Calculated properties

Formula  Case  Functional  Remark  Result
bare TiN(100) slab  reaction Hf(NMe2)4 → Hf(NMe2)3* + NMe2* (Hf(NMe2)4 = tetrakis(dimethylamido)hafnium), A = 1.16 nm², P = 10 Pa  transition-state theory on r2SCAN+rVV10  this method missed its lab check on sticking probabilities; crowded by its periodic images; the product can fall back, so it assumes a further step that takes 1 s; with estimated vibrations  log₁₀ of the net reaction rate per surface site (s⁻¹) at 150 °C, side reactions ignored -8.5; log₁₀ of the net reaction rate per surface site (s⁻¹) at 250 °C, side reactions ignored -7.2; log₁₀ of the net reaction rate per surface site (s⁻¹) at 350 °C, side reactions ignored -6.3; log₁₀ of the net reaction rate per surface site (s⁻¹) at 450 °C, side reactions ignored -5.7
bare (0001) face of ruthenium  reaction [C5H7O2]* + Ru(tmm)(CO)3 → [C5H7O2]Ru(tmm)(CO)2* + CO (Ru(tmm)(CO)3 = tricarbonyl(trimethylenemethane)ruthenium) at a full inhibitor layer of acetylacetone (enol) (bound by Hacac → C5H7O2* + ½ H2; 2.5 per nm²), A = 1.57 nm², P = 10 Pa  transition-state theory on rev-vdW-DF2//r2SCAN+rVV10  not checked against measurements; with estimated vibrations  log₁₀ of the net reaction rate per surface site (s⁻¹) at 150 °C, side reactions ignored -15.2; log₁₀ of the net reaction rate per surface site (s⁻¹) at 250 °C, side reactions ignored -12.6; log₁₀ of the net reaction rate per surface site (s⁻¹) at 350 °C, side reactions ignored -10.7
amorphous SiO2 with 4.1 OH per nm², carrying the product of O-H* + Mo(NtBu)2(NMe2)2 → O-Mo(NtBu)2(NMe2)* + HNMe2  reaction Mo(NtBu)2(NMe2)* + H2 → MoH(NtBu)(NHtBu)(NMe2)*, 1.45 nm² cell, gas at 10 Pa  transition-state theory on optB88-vdW//r2SCAN+rVV10  not checked against measurements; one patch of a glass that a learned potential made; the product can fall back, so it assumes a further step that takes 1 s; the slab has a lower form; with estimated vibrations  log₁₀ of the net reaction rate per surface site (s⁻¹) at 150 °C, side reactions ignored -16.3; log₁₀ of the net reaction rate per surface site (s⁻¹) at 250 °C, side reactions ignored -15.4; log₁₀ of the net reaction rate per surface site (s⁻¹) at 350 °C, side reactions ignored -14.7; log₁₀ of the net reaction rate per surface site (s⁻¹) at 450 °C, side reactions ignored -14.3
amorphous Si₃N₄ film surface with NH₂ and NH site densities of 4.3 and 4.3 nm⁻², respectively  reaction N-H* + Ru(dmpd)2 → N-Ru(dmpd)* + Hdmpd (Ru(dmpd)2 = bis(2,4-dimethylpentadienyl)ruthenium) at a full inhibitor layer of acetic acid (bound by AcOH + NH2* → C2H3O2* + NH3; 4.3 per nm²), A = 1.16 nm², P = 10 Pa  transition-state theory on optB88-vdW//r2SCAN+rVV10  not checked against measurements; a higher saddle may lie on the way; a spectator ligand has slipped on or left its metal; its edge-sharing tetrahedra may be unusually reactive; one patch of a glass that a learned potential made; the slab has a lower form; with estimated vibrations  log₁₀ of the net reaction rate per surface site (s⁻¹) at 150 °C, side reactions ignored -30.9; log₁₀ of the net reaction rate per surface site (s⁻¹) at 250 °C, side reactions ignored -25.5; log₁₀ of the net reaction rate per surface site (s⁻¹) at 350 °C, side reactions ignored -21.7